With anisotropic Eliashberg theory in r2SCAN, we obtain for RbCs6S in C2/c, monoclinic an anisotropic Migdal–Eliashberg critical temperature Tc calculated with r²SCAN of 0.0 K.
With anisotropic Eliashberg theory in r2SCAN, we obtain for Th3BaAs4 in R-3m, rhombohedral an anisotropic Migdal–Eliashberg critical temperature Tc calculated with r²SCAN of 0.0 K.
With anisotropic Eliashberg theory in r2SCAN, we obtain for ordered Hf0.75Ti0.25N in R-3m, rhombohedral an anisotropic Migdal–Eliashberg critical temperature Tc calculated with r²SCAN of 12.1 K.
With anisotropic Eliashberg theory in r2SCAN, we obtain for Hf4N3 in I4/mmm an anisotropic Migdal–Eliashberg critical temperature Tc calculated with r²SCAN of 6.2 K.
Calculations on W2B in I4/m, tetragonal with anisotropic Eliashberg theory in r2SCAN yield an anisotropic Migdal–Eliashberg critical temperature Tc calculated with r²SCAN of 5.9 K. In the lab, W2B (I4/mcm) shows a superconducting temperature of 3.1 K.
Calculations on NbHfC2 in R-3m, rhombohedral with anisotropic Eliashberg theory in r2SCAN yield an anisotropic Migdal–Eliashberg critical temperature Tc calculated with r²SCAN of 6.4 K.
With anisotropic Eliashberg theory in r2SCAN, we obtain for Zr2ScN3 in I4/mmm, tetragonal an anisotropic Migdal–Eliashberg critical temperature Tc calculated with r²SCAN of 4.9 K.
Calculations on Y4AsTe3 in Cmmm, orthorhombic with anisotropic Eliashberg theory in r2SCAN yield an anisotropic Migdal–Eliashberg critical temperature Tc calculated with r²SCAN of 0.0 K.
With anisotropic Eliashberg theory in r2SCAN, we obtain for HfAs2 in Pnma, orthorhombic an anisotropic Migdal–Eliashberg critical temperature Tc calculated with r²SCAN of 0.0 K.
Calculations on C40 TiSi2 in P6222, hexagonal with anisotropic Eliashberg theory in r2SCAN yield an anisotropic Migdal–Eliashberg critical temperature Tc calculated with r²SCAN of 0.1 K.
With anisotropic Eliashberg theory in r2SCAN, we obtain for Bi8Pd3Rh in P2/m, monoclinic an anisotropic Migdal–Eliashberg critical temperature Tc calculated with r²SCAN of 0.3 K.
Calculations on BaZn in Pnma with anisotropic Eliashberg theory in r2SCAN yield an anisotropic Migdal–Eliashberg critical temperature Tc calculated with r²SCAN of 2.4 K.